DFT results

Compound  Space group  System  Method  Remark  Result
Al3Zr (zirconium trialuminide)  I4/mmm  freestanding 0.47-nm-diameter nanowire oriented along the [100] direction, D0_23, 4-atom axial repeat (Al3Zr)  DFT (r2SCAN)  this method missed its lab check on elements' work functions; magnetic here, unlike the bulk, perhaps spuriously  work function Φ 3.67 eV
TiN(100) + 5.6 S/nm² (adsorbed on the bare surface)  -  0.71 nm² surface cell  r2SCAN+rVV10  a rebuilt layer, which a real surface needn't reach  Φ 5.95 eV; change in work function from the unmodified surface 3.15 eV
I-covered Ru(10-10) at a coverage of 6.5 I atoms/nm², starting from the clean surface  -  0.92 nm² surface cell  RPBE//r2SCAN+rVV10  its electronic state is in doubt; r2SCAN+rVV10 missed its lab check on level shifts; r2SCAN+rVV10's magnetism here may be an artefact  Φ 4.00 eV; change in work function from the unmodified surface -0.56 eV
Cu (copper)  Fm-3m  freestanding 1.14 nm thick membrane with (110) surface orientation, made, thickness: 9 atomic layers, adsorbate: F (ordered, top side only), coverage: 5.5 atoms/nm²  PBEsol on rescaled r2SCAN geometries  this method missed its lab check on elements' work functions  WF (avg. of top and bottom faces) 5.40 eV
H-covered Ag(111) at a coverage of 1.2 H atoms/nm², starting from the clean surface  -  0.86 nm² surface cell  r2SCAN+rVV10  this method missed its lab check on level shifts  Φ 4.53 eV; change in work function from the unmodified surface 0.03 eV
PdSi (palladium monosilicide)  Pnma  freestanding 0.99-nm-diameter nanowire oriented along the [010] direction, modeled as a periodic Pd9Si9 cell of 18 atoms  PBEsol on rescaled r2SCAN geometries  this method missed its lab check on elements' work functions  work function Φ 4.63 eV
Br-covered Rh(111) at a coverage of 8.0 Br atoms/nm², starting from the clean surface  -  0.75 nm² surface cell  r2SCAN+rVV10  r2SCAN+rVV10's magnetism here may be an artefact; this method missed its lab check on level shifts  Φ 5.33 eV; change in work function from the unmodified surface 0.09 eV
OsAl  Pm-3m  freestanding 0.45-nm-diameter nanowire oriented along the [110] direction, modeled as a periodic Al3Os2 cell of 5 atoms  RPBE on rescaled r2SCAN geometries  this method missed its lab check on elements' work functions; partly reconstructed from the ideal cut  work function Φ 4.11 eV